Computed values

formula	space group	system	functional	remark	result
first transition state in the aqueous cleavage of the Si-O bond of Si(CH3)(OH)2-OSiH3 (a cluster model of a low-k organosilicate) by H2PO4⁻	-	3 further explicit waters, etchant at 1 mol/L, associative path; at this point: Si-O forms	B3LYP-D4/C-PCM	-	Si–O distance to the leaving group 1.699 angstrom; imaginary frequency (absolute value) 88 cm-1; r(Si–O, forming) 2.215 angstrom; ∠(forming bond, bond to LG) 175 °
an N vacancy near the interface of Si4O5N2 on Si(001)	-	0.1 Å into the amorphous Si4O5N2 from interface 2, at a site bonded to 3 Si	TASK	one site in one model; the defect moves or rebonds away from this site; includes a wider rearrangement of the stack; the same calculation in HSE06 missed its lab check	energy of the +1/-1 charge transition level above the valence-band maximum of silicon 0.61 eV
hydrogen-free a-SiOC containing 9 at.% carbon (Si<sub>42</sub>C<sub>10</sub>O<sub>64</sub> cell)	-	reaction Si-C + H2 → Si-H + H-C of one molecule with one Si-C bond, at one 1.92 Å bond picked as typical, with the attacked Si bonded to 2 O and 2 C, and the leaving C to 4 Si at angles of 100°, 110° and 113° to the bond, in the product	r2SCAN+rVV10	the glass is a bond-switching model	distance between the attacked Si and the leaving C 3.34 angstrom; Si(attacked)–H(attacking, from the molecule) distance 1.42 angstrom; distance between the molecule's attacking and transferred hydrogen atoms 3.14 angstrom; distance between the leaving-group carbon and the transferring hydrogen 1.11 angstrom
(111)-oriented TiN with O on every N site of the next growth layer and H attached to one of every three such O atoms	-	intact adsorbed HfCl4, coverage = 1.08/nm2	r2SCAN on r2SCAN+rVV10 geometries	an idealized termination	adsorbate-modified work function 5.52 eV
silicon (Si)	Fd-3m, cubic	ordered alloy with B substituting for 1 of 32 Si atoms, I-43m Si<sub>31</sub>B cell, zero net charge, [111] tensile loading, transverse and shear stresses relaxed	DFT (r2SCAN)	past the peak, where the crystal may have given way	tensile Cauchy stress σ at a strain of 17.2% 19.6 GPa
α-quartz SiO2	P3221	Fe on Si's site, in its lowest form at each charge	hybrid DFT (HSE06)	not checked against measurements	relaxation volume in charge state 0 6.5 Å^3
InGaZnO4	P2/m	N on O's site, with its cations ordered, on the O site with 2 Ga + 2 Zn neighbours at a mean 1.99 Å, net spin 2 μB at charge +3 and 1 μB at charge +2	DFT (r2SCAN)	one charge is never the lowest (negative U); the spin is unsure; such barriers missed their lab check, and real ones can be far lower	E<sub>b</sub>,p (classical, CC diagram, q = +2 before capture) 0.25 eV
OH-terminated amorphous Al<sub>2</sub>O<sub>3</sub> (7.2 OH nm⁻²)	-	pinacolborane adsorbed, 1.11 nm² supercell	r2SCAN+rVV10	includes a surface proton's move; one patch of a glass that a learned potential made; the slab has a lower form	shortest boron–oxygen distance, from the molecule to the surface 1.52 angstrom; shortest oxygen–hydrogen distance, from the molecule to the surface 1.32 angstrom; adsorption-induced elongation of the molecule's longest-stretched B-O bond 10 %; Bader net charge of the adsorbate 0.05 e
interstitial H at the metastable form of the coincidence interface of Al3Sc(111) with N-terminated wurtzite AlN(000-1)	-	one solute atom per 1.16 nm², with AlN strained 3.2% and 3.2% to fit a 4:13 surface-cell match at 13.9° rotation	DFT-PBEsol	the same calculation in r2SCAN missed its lab check; an idealized interface, with no sites tried inside the AlN; the clean interface may be only metastable; the conductor would break within itself first; the fracture surfaces are metastable	change in ideal work of separation per segregant atom, Rice-Wang thermodynamic model, segregant on the Al<sub>3</sub>Sc fracture surface (negative if embrittling) -0.39 eV
gas-phase reaction TiPhCl3 → TiCl3 + Ph	-	-	a collision-limit estimate on PBE0-D3(BJ)	not checked against measurements	log₁₀ of the upper-bound high-pressure-limit rate coefficient in s⁻¹ at 200 °C -8.7; log₁₀ of the upper-bound high-pressure-limit rate coefficient in s⁻¹ at 300 °C -3.9; log₁₀ of the upper-bound high-pressure-limit rate coefficient in s⁻¹ at 400 °C -0.5
a free-standing (100) film of 6 cation layers cut from monoclinic (P21/c) ZrO2	-	in-plane lattice relaxed, with areas as cut, bare	HSE06 on r2SCAN+rVV10 geometries	not checked against measurements; the k-mesh can miss a band edge	mean electron affinity χ of the two faces, referenced to the bulk conduction band minimum 3.31 eV
gaseous RuClBr3	-	name: tribromochlororuthenium	PBE0-D3(BJ)//ωB97X-D3(BJ)	not checked against measurements	vertical ionization energy 9.03 eV; adiabatic IP 9.01 eV; vertical first electron affinity 2.96 eV